Simulation summary

When a film of RbErO2 (10-14) [R-3m] on ThCl4 (100) [I41/amd] is calculated with r2SCAN+rVV10, the work of interfacial separation is 0.16 J/m², the closest atomic contact across the interface is 3.14 Å and the dipole-induced potential shift at the interface is -0.76 eV.
We ran r2SCAN+rVV10 on a film of BaAgSb (10-10) [P63/mmc] on La2SiO5 (010) [P21/c] and found that its work of interfacial separation is 0.46 J/m², its closest atomic contact across the interface is 2.43 Å and its dipole-induced potential shift at the interface is 0.44 eV.
We ran r2SCAN+rVV10 on a film of AlInAs2 (100) [P-4m2] [zincblende (110)] on CdP2 (100) [Pna21] and found that its work of interfacial separation is 0.51 J/m², its closest atomic contact across the interface is 2.42 Å and its dipole-induced potential shift at the interface is 0.42 eV.
When Pm-3m CuAu3(110) on Pm-3n V3Sb(110) is calculated with r2SCAN+rVV10, the work of interfacial separation is 4.49 J/m², the closest atomic contact across the interface is 2.56 Å and the Φ(film) − Φ(substrate) is 1.22 eV.